Simulation summary

crystal & symmetry & system & functional & remark & result \\
\hline
reactant-complex minimum on the gas-phase potential energy surface for the oxidative addition Ni(PF₃)₃ + HCl → NiHCl(PF₃)₃ & - & singlet state & PW6B95-D3(BJ)//ωB97X-D3(BJ) & not checked against measurements & enthalpy relative to the separated reactants at 298 K -31.1 kJ/mol \\
RhAl & Pm3̄m & shear displacement by [001] across the (110) plane, in-plane biaxial strain of −2% (negative = compressive) & LDA on r2SCAN geometries & not checked against measurements & γus (normal relaxation only) 1546 mJ/m² \\
the reaction ScCl3* + Al* → ScCl2* + AlCl* on Al/Sc-terminated Al3Sc(111) & - & - & rev-vdW-DF2 & - & Sc-Cl bond length in the transition state (breaking bond) 4.55 Å; Cl···Al distance in the TS geometry (bond making) 2.20 Å; abs(ν_imag) at the TS, rigid slab 47 cm^-1; net Bader charge of the adsorbate at the transition state -0.31 e; zero-point energy contribution to the forward activation barrier 0.00 eV \\
the transition state of the gas-phase protolysis Ni(CH2CHCH2)2 + HCl → Ni(CH2CHCH2)Cl + CH3CHCH2 & - & singlet path & ωB97X-D3(BJ) & - & distance between the Ni and C atoms of the bond being broken 1.97 Å; MBO(Ni–C) for the breaking bond 1.60; distance between the H and Cl atoms of the bond being broken 1.57 Å; MBO(H–Cl) for the breaking bond 0.47; Ni···Cl separation in the nascent bond 2.51 Å; Mayer bond order of the developing nickel–chlorine bond 0.37 \\
gas-phase dissociative ionization e⁻ + Si(iPr)F2 → Si(iPr)F⁺ + F + 2 e⁻ & - & - & PBE0-D3(BJ)//ωB97X-D3(BJ) & not checked against measurements & 0 K thermochemical threshold energy 13.32 eV \\
a-HfO₂ (6.7 OH/nm²) & - & reaction [C6H13S]* + Hf(NMe2)4 → NMe2* + [C6H13S]Hf(NMe2)3 (Hf(NMe2)4 = tetrakis(dimethylamido)hafnium) at a full inhibitor layer of hexanethiol (bound by HexSH + OH* → C6H13S* + H2O; 4.2 per nm²), less one molecule per cell,, 1.19 nm² supercell, gas pressure 10 Pa & transition-state theory on r2SCAN+rVV10 & not checked against measurements; from a constrained structure, not a true saddle; in the adsorbed product the ligand only bridges to the surface; one patch of a glass that a learned potential made; the constraint may raise the top; with estimated vibrations & log10(k_rev/s⁻¹) at 250 °C 9.6 \\
the gas-phase reaction Li(OiPr) → LiH + Me2CO & - & - & transition-state theory on ωB97M(2)//ωB97M-V & not checked against measurements; the saddle lies below the separated products & log10(k∞/s⁻¹) at 200 °C -3.5; log10(k∞/s⁻¹) at 300 °C 0.2; log10(k∞/s⁻¹) at 400 °C 2.8 \\
H-terminated Si(110) (one H per surface Si atom) & - & band of the Si-H stretch of SiH bonded to three Si (12 modes per cell), cell covering 1.3 square nanometres & PBEsol & - & mean bond length ⟨r⟩ of the stretching bonds 1.508 Å \\
an N dangling bond (backed by two Si) near the interface of Si3N4 on the polar faces of Al0.25Ga0.75N & - & 3.3 Å into the amorphous Si3N4 from interface 2, the N face, (000-1), of Al0.25Ga0.75N against Si3N4, total charge 0, reaction: N• + H2 → N-H + H & HSE06 & one path at one site in one model; the released atom ends up bonded, not free; an end point may not be fully relaxed; the path dips below its end; not checked against measurements & EFS relative to neutral DB + H₂(g) -0.92 eV \\
[Ba(C₂H₄NO₂)(H₂O)₈]⁺ cation in water & - & distorted tricapped trigonal prismatic, singlet, ligand bound by 1 carboxyl O; ligand, in any protonation state: glycinate & B3LYP-D4/C-PCM with no outer waters & - & highest vibrational wavenumber in the harmonic approximation 3849 cm^-1 \\
non-crystalline InGaZnO₄ & - & O atom (bonded to 1 In and 2 Ga; 2.62 Å from the defect) at an O vacancy holding two H (charge 0; as two H on metals; the missing O was bonded to 2 In, 1 Ga and 1 Zn; nearest metals In at 2.1 Å, Zn at 2.2 Å, Ga at 2.3 Å, In at 2.6 Å and Zn at 3.0 Å) & HSE06 on r2SCAN geometries & such values missed their lab check; a learned potential made the glass & ¹⁷O quadrupolar coupling constant C_Q 6.62 MHz \\
MeSH adsorbed on bare θ-TaN(0001), ending in Ta & - & coverage 1.12 × 10¹⁴ cm⁻², molecular state & rev-vdW-DF2 & the surface is metastable, as it has a lower form; at best metastable, as a reacted form is lower in r2SCAN+rVV10 & shortest S(adsorbate)-Ta(surface) bond length 2.47 Å \\